Calculated properties

MgCdTe2 in P4/mmm, -0.5% uniaxial strain along [001] by GGA-PBEsol => minimum optical phonon frequency ω_min at the Γ point (imaginary modes negative) 27.16 1/cm
MoSiC2 in P3m1, +1% biaxial strain in the (10-10) plane by r²SCAN => minimum optical phonon frequency ω_min at the Γ point (imaginary modes negative) 166.3 1/cm